First-principles data

* TiTa5Al2C4 in P-3m1: r²SCAN density of electronic states g(E) within roughly 0.4 eV on either side of the Fermi level 0.232 states/eV per atom
* Ga3Pt4Sr2Sb in #115, neutral antimony-on-gallium antisite (4-fold site), 30-site supercell: SOGGA density of electronic states g(E) within roughly 0.4 eV on either side of the Fermi level 0.420 states/eV per atom
* ordered ZnGa1.5In1.5 in #12: PBEsol density of electronic states g(E) within roughly 0.4 eV on either side of the Fermi level 0.387 states/eV per atom
* Mo5B2P in Fmmm, Se substituting for P, 1 in 4: HSE06 density of electronic states g(E) within roughly 0.4 eV on either side of the Fermi level 0.505 states/eV per atom